First-principles data

With DFT-PBEsol, we obtain for Al3As3Ga2P2 (Cm) (remark: without LO-TO splitting) a top zone-centre optical mode of 421 cm⁻¹. Calculations on the (010) facet of Hf3N2Ti (Amm2) (7.5 Å thin film) with DFT-PBEsol yield a surface energy per unit area of 2.58 J m⁻². Calculations on GaInSSe (P63mc) with r2SCAN+D3(BJ) yield a calculated energy band gap of 1.33 eV. With DFT (r2SCAN), we obtain for scacchite (MnCl2) (R-3m) (remark: not the ground state) a net magnetic moment μ of 1.67 Bohr magnetons per atom. With DFT (LDA), we obtain for the (100) facet of GeO4Sn (Cmmm) (12.9 Å thin film) a conduction band minimum below the vacuum level of 7.51 eV. With DFT-PBE, we obtain for CIn2S (P3m1) a cell volume per atom of 21.9 Å^3/atom. With HSE06@PBE, we obtain for the (110) surface of SrCa2F6 (Immm) (9.8 Å film) a conduction band minimum below the vacuum level of 1.16 eV. Calculations on a Sn atom occupying an Al lattice site (site 1 of 4) in Al4C5HfZr (R3m) (1/12 substitution) with rev-vdW-DF2 yield an electronic density of states near the Fermi level (within about 0.4 eV) of 0.095 states/eV per atom. With HSE06@PBE, we obtain for the (010) facet of As3Cs6In (P21/m) (6.5 Å thin film) a calculated direct gap E_g,dir of 0.743 eV. With MACE-MPA-0 (machine-learned potential), we obtain for a neutral vacancy on the Ga sublattice (next to 8 Ga, 3 Nb and 1 V) in Ga6NbV (C2/m) (24-atom cell, μ_i = μ_i(pure element)) a formation enthalpy of 0.95 eV. Calculations on a Mg atom occupying a Co lattice site (6-fold site) in Co3S4 (I41/amd) (1/12 substitution) with DFT (LDA) (remark: doubtful) yield an electronic density of states near the Fermi level (within about 0.4 eV) of 0.703 states/eV per atom. With DFT (LDA), we obtain for Ga4S3Te3 (Cm) (remark: doubtful: it includes the strain energy of another functional's geometry) an E_form of -0.28 eV atom⁻¹. Calculations on neutral N on the C site in CNZr4 (Cmmm) (24-atom cell, μ_i = μ_i(pure element)) with PET-MAD-S 1.6 (machine-learned potential) yield a formation enthalpy of -2.03 eV. With DFT (r2SCAN), we obtain for a neutral vacancy on the Pt sublattice (site 3 of 3) in NiPt3Si4 (Pm) (supercell of 32 atoms) an electronic density of states near the Fermi level (within about 0.4 eV) of 0.260 states/eV per atom. With DFT-PBE, we obtain for a neutral vacancy on the Cu sublattice in CuO (P42/mmc) (supercell of 32 atoms) a mean radial displacement of the defect's first coordination shell (positive outward) of 0.206 Å and a greatest distance moved by any host atom of 0.212 Å. With DFT-PBE, we obtain for Nb2Zr (Fmmm) a unit-cell parameter a of 3.360 Å, a lattice constant b of 4.930 Å, a cell parameter along the c axis of 14.20 Å, a D_calc of 7.821 g/cm3, a nearest-neighbor distance averaged over all atoms of 2.808 Å and a minimum atomic pair distance r_min of 2.720 Å. Calculations on a slab model of the (110) surface of Ag2CdLi (~9 Å thick, outermost Cd replaced by Pb) with DFT-PBE yield a work function Φ of 3.85 eV. With DFT-PBE, we obtain for a neutral vacancy on the Ge sublattice (site 5 of 6) in GeSi (Cm) (supercell of 36 atoms) (remark: doubtful) a M_tot per cell of 0.222 Bohr magnetons and a maximum local spin moment of 0.042 Bohr magnetons. With SCAN, we obtain for AlBNP (Pmc21) an electron band mass of 0.53 m_e. With DFT-PBEsol, we obtain for SrCH2O3Cl (C2/m) a cell volume per atom of 13.0 Å^3/atom. Calculations on Sb substituting for Se in Cd2SSe (R3m) (1 in 7) with DFT-PBE yield a unit-cell parameter a of 4.289 Å, a cell parameter along the c axis of 21.32 Å, a doped-site bond distance d_avg, averaged over the 4 nearest neighbours of 2.773 Å and a relative change in volume per atom of 1.425 %. With DFT (r2SCAN), we obtain for AlBN2 (P3m1) a unit-cell parameter a of 2.858 Å, a cell parameter along the c axis of 4.648 Å, a D_calc of 3.325 g/cm3, a nearest-neighbor distance averaged over all atoms of 1.642 Å and a minimum atomic pair distance r_min of 1.518 Å. With DFT-PBE, we obtain for CdMgO6Zn4 (P3m1) a unit-cell parameter a of 3.324 Å and a cell parameter along the c axis of 16.28 Å. With PBEsol+D3(BJ), we obtain for an atomically thin sheet of BiSbSeTe2 (C2/m) (2 monolayers) a cleavage energy E_cl of 0.75 J m⁻². Calculations on CGe5Si2 (P3m1) with DFT-PBE (remark: doubtful) yield an electronic density of states near the Fermi level (within about 0.2 eV) of 0.082 states/eV per atom. With DFT-PBE, we obtain for a Sn atom occupying an Al lattice site (site 1 of 5) in Al5As4P (Cm) (1/15 substitution) a unit-cell parameter a of 7.010 Å, a lattice constant b of 4.051 Å, a cell parameter along the c axis of 16.69 Å, a doped-site bond distance d_avg, averaged over the 4 nearest neighbours of 2.696 Å and a relative change in volume per atom of 2.160 %. With DFT (r2SCAN), we obtain for the (100) facet of BIn2Sb3 (Imm2) (4.2 Å thin film) (remark: doubtful: it includes the strain energy of another functional's geometry) a surface energy per unit area of 0.35 J m⁻². With PBE+D3(BJ), we obtain for an As atom occupying a S lattice site in MoS2Te2V (P-6m2) (As doping level: 12.5%) an electronic density of states near the Fermi level (within about 0.4 eV) of 0.458 states/eV per atom. With DFT-PBE, we obtain for the (110) facet of Nb3W (Fm-3m) (9.2 Å thin film) an electronic density of states near the Fermi level (within about 0.2 eV) of 1.083 states/eV per atom. Calculations on the (001) facet of As2CoLi2Mn (P-4m2) (18.7 Å thin film) with DFT (r2SCAN) (remark: doubtful: it includes the strain energy of another functional's geometry) yield a surface energy per unit area of 0.44 J m⁻². With DFT (r2SCAN), we obtain for GeN2OSi (Cc) a cell volume per atom of 12.8 Å^3/atom. With DFT (r2SCAN), we obtain for an atomically thin sheet of AlGa3Te4 an E_form of -0.37 eV atom⁻¹.